DFT results

crystal	symmetry	system	method	remark	electron effective mass m* [m0]	experimental value
chalcopyrite AgAlS2	I-42d	-	PBEsol	-	0.21	-
orthorhombic RbAlS2	Ama2, orthorhombic	-	r2SCAN	-	0.39	-
LuSeCl	Pmmn	-	rev-vdW-DF2	doubtful	0.54	-
monoclinic Na3Mn2BiO6	C2, monoclinic	-	PBEsol	-	1.62	-
rhombohedral YTaNi2Sn2	R3m, rhombohedral	-	PBEsol	-	0.43	-
C8H10N2	P21/c	-	HISS	-	1.43	-
GaAl7P2As6	Pm	-	r2SCAN	doubtful	0.33	-
monoclinic C5H5NO3S	P21/c, monoclinic	under 3 GPa	PBEsol+D3	-	1.88	-
double perovskite tricalcium tungstate	-	ε = +2.4% along [100], all other strain components zero	PBEsol	-	1.07	-
monoclinic AuSb3O6	P2/m, monoclinic	-	PBEsol	doubtful: the gap is so narrow that the bands may be inverted	0.93	-
Rb2Se5	C2/m	-	r²SCAN+D3(BJ)	-	0.56	-
orthorhombic BaSrZr2O6	Amm2, orthorhombic	-	WC	-	0.48	-
orthorhombic Ag2CdGeS2Se2	Fmm2, orthorhombic	-	MGGAC	-	0.17	-
tetragonal carbon dioxide	P42/mnm, tetragonal	under 8 GPa	LAK	-	0.74	-
tetragonal Ba4Zr3TiO12	P4/mmm, tetragonal	under 4 GPa	r2SCAN	-	0.76	-
orthorhombic potassium tantalum oxide	Cmmm, orthorhombic	-	PBEsol	-	0.46	KTaO3 (perovskite, Pm-3m): electron mass = 0.69 m_e
triclinic C8H14O4	P1, triclinic	under 1.5 GPa	HSE06+D3(BJ)	-	5.45	-
monoclinic MgZnSnO4	Cm, monoclinic	-	WC	-	0.26	-
triclinic C4H4TlI3N2	P-1, triclinic	[010] axis strained uniaxially by -0.75%	rVV10	doubtful	1.43	-
monoclinic Sr4MgZnSb4	Cm, monoclinic	-	PBEsol	-	0.28	-
triclinic C11H8BrN3O	P-1, triclinic	-	rVV10	doubtful	3.00	-
trigonal zinc(II) sulfide	P3m1, trigonal	-2.4% (11-20) biaxial strain, out-of-plane dimension fixed	PBEsol	-	0.18	unstrained ZnS (phase not stated): electron mass = 0.28 m_e (300 K)
MgV2S4	Pnnm	-	r2SCAN	doubtful	0.99	-
monoclinic Pb2HgSTeSe	Cm, monoclinic	-	optPBE-vdW	doubtful	0.21	-